AgAl3As2Te2 [P-4m2]; DD-RSH-CAM with spin-orbit coupling; theoretical DD-RSH-CAM minimum direct gap minus fundamental gap 0.02 eV
BeZnGe2As4 [I-4]; DD-RSH-CAM with spin-orbit coupling; theoretical DD-RSH-CAM minimum direct gap minus fundamental gap 0.31 eV
GeSi2Se6 [C2/c]; DD-RSH-CAM with spin-orbit coupling; theoretical DD-RSH-CAM minimum direct gap minus fundamental gap 0.00 eV
thortveitite-type Sc$_2$Ge$_2$O$_7$; DD-RSH-CAM with spin-orbit coupling; theoretical DD-RSH-CAM minimum direct gap minus fundamental gap 0.02 eV
LiInS2 [Pna21]; DD-RSH-CAM with spin-orbit coupling; theoretical DD-RSH-CAM minimum direct gap minus fundamental gap 0.00 eV
La$_3$ScO$_6$ [#148]; DD-RSH-CAM with spin-orbit coupling; theoretical DD-RSH-CAM minimum direct gap minus fundamental gap 0.00 eV
ordered ZnTe$_{0.2}$Se$_{0.8}$ [#82]; DD-RSH-CAM with spin-orbit coupling; theoretical DD-RSH-CAM minimum direct gap minus fundamental gap 0.00 eV
LiPN2 [I-42d]; DD-RSH-CAM; theoretical DD-RSH-CAM minimum direct gap minus fundamental gap 0.91 eV
ordered CdGe$_{0.5}$Si$_{0.5}$P$_2$ [#82]; DD-RSH-CAM with spin-orbit coupling; theoretical DD-RSH-CAM minimum direct gap minus fundamental gap 0.00 eV
Cl [#64]; DD-RSH-CAM; theoretical DD-RSH-CAM minimum direct gap minus fundamental gap 0.02 eV
InAsSe [#55]; DD-RSH-CAM with spin-orbit coupling; theoretical DD-RSH-CAM minimum direct gap minus fundamental gap 0.09 eV
Si$_2$N$_3$H [#36]; DD-RSH-CAM; theoretical DD-RSH-CAM minimum direct gap minus fundamental gap 0.21 eV
CdZn$_2$Te$_3$ [#9]; DD-RSH-CAM with spin-orbit coupling; theoretical DD-RSH-CAM minimum direct gap minus fundamental gap 0.00 eV
LiPrS2 [R-3m]; DD-RSH-CAM (remark: 4f levels left out); theoretical DD-RSH-CAM minimum direct gap minus fundamental gap 0.87 eV
ZnAlSbTe [#160]; DD-RSH-CAM with spin-orbit coupling; theoretical DD-RSH-CAM minimum direct gap minus fundamental gap 0.06 eV
delafossite KErSe$_2$; DD-RSH-CAM (remark: 4f levels left out); theoretical DD-RSH-CAM minimum direct gap minus fundamental gap 0.98 eV